DFT results

Calculations on Zr2SbP (P63/mmc) with r²SCAN yield a B0 of 121 GPa.
With r2SCAN+U, we obtain for orthorhombic WICl2 (Cmcm) a theoretical smallest direct band-gap energy Eg,dir of 3.10 eV.
With HSE, we obtain for Ag6Mo2O7ClF3 (P3m1) a theoretical smallest direct band-gap energy Eg,dir of 3.59 eV.
Calculations on orthorhombic Sr2MnCrO6 (Cmc2_1) with r2SCAN+U yield a mass per unit volume of 5.33 g/cm3 and an E_compound − E_competing phases of 29 meV atom⁻¹.
With r²SCAN, we obtain for CoVO4 (P4/nmm) a formation energy per atom of -1.82 eV atom⁻¹.
With r2SCAN+rVV10, we obtain for RbAuHfTe3 (P-1) a B0 of 28 GPa.
With HSE, we obtain for tetragonal NaFeO2 (I-42d) a theoretical energy gap of 4.59 eV.
Calculations on Ho3BiN (Pm-3m) with r²SCAN yield a mass per unit volume of 10.95 g/cm3 and a density of states at the Fermi level of 0.69 per eV per atom.
Calculations on tetragonal Ba3SiO2 (P-42m) with r²SCAN yield a mass per unit volume of 5.09 g/cm3, an E_compound − E_competing phases of 32 meV atom⁻¹ and a cohesive energy of the solid of 4.77 eV atom⁻¹.
With the RPA on formation and cohesion (on PBEsol's orbitals), we obtain for tetragonal Pd2AuAl (P4/mmm) a RPA energy of formation ΔEf of -0.65 eV atom⁻¹ and a RPA atomization energy per atom of 4.02 eV atom⁻¹.
With r2SCAN+rVV10, we obtain for monoclinic Tl2Cu2O3 (C2/m) a theoretical smallest direct band-gap energy Eg,dir of 1.14 eV.
Calculations on Th5Si2C (C2/c) with r²SCAN yield a max. atomic moment of 0.02 μ_B, a magnetisation μ0M of 0.02 T and an unsigned degree of spin polarisation at EF of 4 %.
With r²SCAN, we obtain for rhombohedral Mn2NbVO6 (R3) a net magnetization of 0.00 μB/atom.
With GGA-PBE, we obtain for cubic NaB6 (Pm-3m) a net magnetization of 0.00 μB/atom.
With r²SCAN, we obtain for orthorhombic Sr7Co2O10 (Imm2) (remark: the magnetic order is undecided) a max. atomic moment of 2.16 μ_B, a magnetisation μ0M of 0.20 T, an unsigned degree of spin polarisation at EF of 65 % and an energetic preference for ferromagnetism over the lowest-lying alternative ordering of 0.0 meV per magnetic atom.
Calculations on rhombohedral KWF7 (R3m) with GGA-PBE yield a mass per unit volume of 2.38 g/cm3, an E_compound − E_competing phases of -33 meV atom⁻¹ and a cohesive energy of the solid of 4.69 eV atom⁻¹.
With GGA-PBE, we obtain for monoclinic RbTaB2O6 (Cm) a mass per unit volume of 4.31 g/cm3 and a cohesive energy of the solid of 6.60 eV atom⁻¹.
With r2SCAN+rVV10, we obtain for RbMnSe2 (I-4m2) a mass per unit volume of 4.48 g/cm3, an E_compound − E_competing phases of 130 meV atom⁻¹, a cohesive energy of the solid of 3.40 eV atom⁻¹ and a density of states at the Fermi level of 0.42 per eV per atom.
With r2SCAN+U+rVV10, we obtain for tetragonal K2MnF5 (P4/mmm) a net magnetization of 0.00 μB/atom.
Calculations on orthorhombic ZrBr2 (Pmn2_1) with r2SCAN+rVV10 yield a V/N of 25.9 A^3/atom.
With r²SCAN, we obtain for Pb3Pa2O8 (I4/mmm) a formation energy per atom of -2.65 eV atom⁻¹.
Calculations on tetragonal AuPS4 (P4_2/mcm) with r²SCAN yield a mass per unit volume of 3.04 g/cm3, an E_compound − E_competing phases of 16 meV atom⁻¹ and a cohesive energy of the solid of 3.30 eV atom⁻¹.
Calculations on rhombohedral Ba2IrTaSe6 (R-3) with r2SCAN+rVV10 yield a V/N of 25.1 A^3/atom.
With GGA-PBE, we obtain for monoclinic MnSbSe2I (C2/m) a mass per unit volume of 5.52 g/cm3, an E_compound − E_competing phases of 36 meV atom⁻¹ and a cohesive energy of the solid of 2.98 eV atom⁻¹.
With r²SCAN, we obtain for orthorhombic YPtGe (Pnma) a net magnetization of 0.00 μB/atom.
Calculations on cubic V3Ni12Rh8B6 (Fm-3m) with PBEsol, quasi-harmonic to first order yield a PBEsol coefficient of linear thermal expansion (CLTE) at 300 K, averaged over the three axes of 7.8 10⁻⁶/K, a PBEsol mean coefficient of linear thermal expansion (CLTE) between 300 and 1000 K of 8.7 10⁻⁶/K, a mode-averaged Grüneisen parameter at 300 K calculated with the PBEsol functional of 1.78 and a PBEsol temperature derivative of pressure at constant volume at 300 K of 6.11 MPa/K.
With r2SCAN+U, we obtain for tetragonal Ba2MnF6 (I4/mmm) a V/N of 15.8 A^3/atom.
Calculations on Ra2TiTcO6 (Amm2) with r2SCAN+U yield a formation energy per atom of -2.84 eV atom⁻¹.
With GGA-PBEsol, we obtain for cubic Mn2MoGa (Fm-3m) a max. atomic moment of 0.60 μ_B, a magnetisation μ0M of 0.23 T, an unsigned degree of spin polarisation at EF of 80 % and an energetic preference for ferromagnetism over the lowest-lying alternative ordering of 20 meV per magnetic atom.
Calculations on monoclinic NaClO4·H2O (C2/c) with DD-r2SCANH yield a theoretical energy gap of 11.07 eV.
With r2SCAN+rVV10, we obtain for orthorhombic Hg3Zn2Te5 (Imm2) a V/N of 31.9 A^3/atom.
Calculations on ZnPt(CN)3 (P21/m) with r²SCAN yield a V/N of 17.1 A^3/atom.